Computed values

LaNi2As2 in I4/mmm | r2SCAN-L | atomic volume 17.5 A^3/atom
Cd2ZnS3 in Imm2 | PBEsol (remark: without LO-TO splitting) | highest Γ-point phonon frequency 316 cm^-1
Ti3Cu2Zn in P4/mmm | r2SCAN+SOC | net magnetic moment μ 0.41 μB per atom
La4PdAg3 in P4/mmm | PBEsol (remark: without LO-TO splitting) | highest Γ-point phonon frequency 108 cm^-1
chalcopyrite cadmium tin diphosphide | LDA | calculated direct band gap 0.186 eV; vs experimental value: band gap = 1.17 eV (chalcopyrite, direct, lowest interband transition A)
MgCa2S3 in Immm | LDA | hole eff. mass (directional harmonic avg.) 0.480 m₀
KCu2As2 in I4/mmm | r2SCAN+rVV10 | electronic DOS in a window of about ±0.2 eV centered on the Fermi energy 0.289 states/eV per atom
Ag2YGaSe4 in I-4 | r²SCAN | atomic volume 27.6 A^3/atom
nickel tungsten oxide (NiWO4) in P2/c, biaxially strained by +3% in the (100) plane | PBEsol+DMFT (remark: not the ground state) | largest long-lived d-shell local moment in the paramagnetic state 1.866 μ_B | instantaneous d-shell moment (maximum over sites) 1.906 μ_B
Hg5SSe4 in I-4m2 | Stillinger-Weber (force field) | elastic constant C44 23.86 GPa | Poisson's ratio from the Hill-averaged bulk and shear moduli 0.339 | longitudinal sound velocity vl (polycrystalline) 3.148 km/s | transverse sound velocity vt of the polycrystalline aggregate 1.555 km/s | Debye characteristic temperature from elastic data 172.2 K
Sr4Ir4AlSnSi2 in I4mm | r²SCAN | E_form -0.69 eV/atom
Ag2CdSnSe4 in I-42m, biaxially strained by +4.5% in the (110) plane | GAM | strain energy per atom 21.09 meV per atom | mean in-plane stress σ∥ (positive = tensile) 2.474 GPa